Calculated properties

Task: estimate the MACE-MPA-0 (machine-learned potential) result for a neutral native thallium interstitial (Tl<sub>i</sub>) in rhombohedral GdS<sub>2</sub>Tl (R-3m, #166) (28-site supercell, all Δμ = 0 relative to the elemental phases).
Answer: formation energy 1.79 eV

Q: What does r2SCAN give for a neutral In vacancy in Pd5CuIn2 (Pbam) (32-atom cell, from the pure elements)?
A: The formation energy is 3.15 eV.

Q: What does N12 give for a neutral Ga vacancy (site 1 of 2) in Ga2Al3N5 (R3m) (40-atom cell, from the pure elements) (remark: doubtful: it includes the strain energy of another functional's geometry)?
A: The formation energy is 6.87 eV.

Q: What does rVV10 give for neutral lithium at an interstitial site (Li<sub>i</sub>) in trigonal Pt<sub>2</sub>Se<sub>10</sub>Sn<sub>2</sub>Ti (P3m1, #156) (45-site supercell, all Δμ = 0 relative to the elemental phases)?
A: The formation energy is -1.57 eV.

Q: What does PBEsol give for neutral niobium on the tantalum site (NbTa) in orthorhombic Li<sub>2</sub>NbO<sub>6</sub>Ta (Pmm2, #25) (40-site supercell, all Δμ = 0 relative to the elemental phases)?
A: The formation energy is 0.65 eV.

Q: What does HSE06 give for a neutral Se vacancy (site 2 of 9) in Pt5Se9Te (P1) (30-atom cell, from the pure elements) (remark: doubtful: it includes the strain energy of another functional's geometry)?
A: The formation energy is 1.91 eV.

Task: estimate the optB88-vdW result for a neutral platinum vacancy (VPt) (10-fold site) in monoclinic GeNi<sub>5</sub>Pt<sub>3</sub>Si<sub>3</sub> (Pm, #6) (24-site supercell, all Δμ = 0 relative to the elemental phases) (remark: doubtful: it includes the strain energy of another functional's geometry).
Answer: formation energy 0.61 eV

Q: What does r2SCAN give for a neutral In vacancy in Heusler ZrAu2In (Fm-3m) (32-atom cell, from the pure elements)?
A: The formation energy is 0.72 eV.

Q: What does r2SCAN give for neutral copper at an interstitial site (Cu<sub>i</sub>) in tetragonal Ba<sub>3</sub>In<sub>2</sub>O<sub>5</sub>Se (P4/mmm, #123) (33-site supercell, all Δμ = 0 relative to the elemental phases) (remark: doubtful)?
A: The formation energy is 2.26 eV.

Q: What does r2SCAN give for a neutral potassium vacancy (VK) (site 1 of 2) in monoclinic K<sub>2</sub>S<sub>4</sub>SbY (P2/m, #10) (32-site supercell, all Δμ = 0 relative to the elemental phases)?
A: The formation energy is 2.85 eV.

Q: What does r2SCAN give for a neutral tantalum vacancy (Vac<sub>Ta</sub>) (next to 1 Al, 12 Cr and 3 Ta) in trigonal AlCr<sub>7</sub>Ta<sub>3</sub>V (P3m1, #156) (36-site supercell, all Δμ = 0 relative to the elemental phases)?
A: The formation energy is 5.39 eV.

Task: estimate the r²SCAN+SOC result for neutral tungsten on the platinum site (WPt) (site 2 of 2) in orthorhombic Pt<sub>3</sub>W (Pmmn, #59) (32-atom host supercell, W-rich regime) (remark: doubtful: it includes the strain energy of another functional's geometry).
Answer: formation energy 0.17 eV

Q: What does LDA give for a neutral La vacancy in La2Pd3RuGe4 (P-4m2) (30-atom cell, from the pure elements) (remark: doubtful: it includes the strain energy of another functional's geometry)?
A: The formation energy is 4.60 eV.

Task: estimate the r²SCAN+SOC result for neutral tungsten on the silicon site (WSi) (next to 2 Mo, 8 Si and 4 W) in tetragonal MoSi<sub>2</sub>W (P4mm, #99) (32-site supercell, all Δμ = 0 relative to the elemental phases) (remark: doubtful: it includes the strain energy of another functional's geometry).
Answer: formation energy 2.75 eV

Q: What does PET-OMat-S (machine-learned potential) give for a neutral native ruthenium interstitial (Ru<sub>i</sub>) in trigonal I<sub>6</sub>RuZr (P31m, #157) (24-site supercell, all Δμ = 0 relative to the elemental phases) (remark: doubtful: it includes the strain energy of another functional's geometry)?
A: The formation energy is 2.67 eV.

Task: estimate the SevenNet-0 (machine-learned potential) result for a neutral N interstitial in Cu5Si2S7 (C2) (28-atom cell, from the pure elements).
Answer: formation energy 1.53 eV